{"formula": "interstitial H in amorphous Ga-Zn oxide (Ga:Zn = 5:1)", "case": "174-atom sample no. 8", "xc": "r²SCAN", "remark": "a learned potential made the glass; not checked against measurements", "mean energy over all O sites relative to the most stable form found, charge +1 [eV]": 0.84, "σ_E over all O sites, q = +1 [eV]": 0.38}
{"formula": "H_i in low-density a-InGaZnO4 (ρ = 5.53 g/cm³)", "case": "168-atom sample no. 1", "xc": "r²SCAN", "remark": "a learned potential made the glass; not checked against measurements", "mean energy over all O sites relative to the most stable form found, charge +1 [eV]": 0.69, "σ_E over all O sites, q = +1 [eV]": 0.42}
{"formula": "an O vacancy in amorphous Ga2O3", "case": "180-atom sample no. 7", "xc": "r²SCAN", "remark": "a learned potential made the glass; not checked against measurements", "mean energy over all O sites relative to the most stable form found, charge +2, each only locally relaxed [eV]": 1.96, "std. dev. of the energy over all O sites, charge +2, locally relaxed structures [eV]": 0.77}
{"formula": "an O vacancy in amorphous In-Ga oxide (In:Ga = 1:1)", "case": "180-atom sample no. 7", "xc": "r²SCAN", "remark": "a learned potential made the glass; not checked against measurements", "mean energy over all O sites relative to the most stable form found, charge +2, each only locally relaxed [eV]": 1.64, "std. dev. of the energy over all O sites, charge +2, locally relaxed structures [eV]": 0.79}
{"formula": "a-In-Zn-O (In:Zn = 1:5) containing an H_i defect", "case": "150-atom sample no. 2", "xc": "r²SCAN", "remark": "a learned potential made the glass; not checked against measurements", "mean energy over all O sites relative to the most stable form found, charge +1 [eV]": 0.93, "σ_E over all O sites, q = +1 [eV]": 0.35}
{"formula": "interstitial H in amorphous In-Ga-Zn oxide (In:Ga:Zn = 4:2:3)", "case": "168-atom sample no. 5", "xc": "r²SCAN", "remark": "a learned potential made the glass; not checked against measurements", "mean energy over all O sites relative to the most stable form found, charge +1 [eV]": 1.04, "σ_E over all O sites, q = +1 [eV]": 0.41}
{"formula": "O vacancy in amorphous Ga–Zn–O with a cation ratio Ga:Zn of 1:2", "case": "156-atom sample no. 7", "xc": "r²SCAN", "remark": "a learned potential made the glass; not checked against measurements", "mean energy over all O sites relative to the most stable form found, charge +2, each only locally relaxed [eV]": 1.81, "std. dev. of the energy over all O sites, charge +2, locally relaxed structures [eV]": 0.87}
{"formula": "vacant O site in amorphous In–Ga–Zn oxide (In:Ga:Zn = 5:1:3)", "case": "168-atom sample no. 6", "xc": "r²SCAN", "remark": "a learned potential made the glass; not checked against measurements", "mean energy over all O sites relative to the most stable form found, charge +2, each only locally relaxed [eV]": 1.31, "std. dev. of the energy over all O sites, charge +2, locally relaxed structures [eV]": 0.52}
{"formula": "vacant O site in amorphous In–Ga–Zn oxide (In:Ga:Zn = 1:1:2)", "case": "162-atom sample no. 5", "xc": "r²SCAN", "remark": "a learned potential made the glass; not checked against measurements", "mean energy over all O sites relative to the most stable form found, charge +2, each only locally relaxed [eV]": 1.60, "std. dev. of the energy over all O sites, charge +2, locally relaxed structures [eV]": 0.73}
{"formula": "H_i in a-In-Ga-Zn-O (In:Ga:Zn = 3:1:1)", "case": "168-atom sample no. 8", "xc": "r²SCAN", "remark": "a learned potential made the glass; not checked against measurements", "mean energy over all O sites relative to the most stable form found, charge +1 [eV]": 1.04, "σ_E over all O sites, q = +1 [eV]": 0.42}
{"formula": "interstitial H in amorphous In-Ga-Zn oxide (In:Ga:Zn = 2:2:1)", "case": "168-atom sample no. 1", "xc": "r²SCAN", "remark": "a learned potential made the glass; not checked against measurements", "mean energy over all O sites relative to the most stable form found, charge +1 [eV]": 0.80, "σ_E over all O sites, q = +1 [eV]": 0.39}
{"formula": "a-In-Ga-O (In:Ga = 1:5) containing an H_i defect", "case": "180-atom sample no. 8", "xc": "r²SCAN", "remark": "a learned potential made the glass; not checked against measurements", "mean energy over all O sites relative to the most stable form found, charge +1 [eV]": 0.89, "σ_E over all O sites, q = +1 [eV]": 0.33}
{"formula": "O vacancy in amorphous In–Ga–O with a cation ratio In:Ga of 2:1", "case": "180-atom sample no. 5", "xc": "r²SCAN", "remark": "a learned potential made the glass; not checked against measurements", "mean energy over all O sites relative to the most stable form found, charge +2, each only locally relaxed [eV]": 1.66, "std. dev. of the energy over all O sites, charge +2, locally relaxed structures [eV]": 0.80}
{"formula": "O vacancy in amorphous In–Zn–O with a cation ratio In:Zn of 1:3", "case": "153-atom sample no. 5", "xc": "r²SCAN", "remark": "a learned potential made the glass; not checked against measurements", "mean energy over all O sites relative to the most stable form found, charge +2, each only locally relaxed [eV]": 1.26, "std. dev. of the energy over all O sites, charge +2, locally relaxed structures [eV]": 0.54}
{"formula": "O vacancy in amorphous In–Zn–O with a cation ratio In:Zn of 5:1", "case": "174-atom sample no. 1", "xc": "r²SCAN", "remark": "a learned potential made the glass; not checked against measurements", "mean energy over all O sites relative to the most stable form found, charge +2, each only locally relaxed [eV]": 1.44, "std. dev. of the energy over all O sites, charge +2, locally relaxed structures [eV]": 0.64}
{"formula": "oxygen vacancy in amorphous In2O3", "case": "180-atom sample no. 2", "xc": "r²SCAN", "remark": "a learned potential made the glass; not checked against measurements", "mean energy over all O sites relative to the most stable form found, charge +2, each only locally relaxed [eV]": 1.21, "std. dev. of the energy over all O sites, charge +2, locally relaxed structures [eV]": 0.60}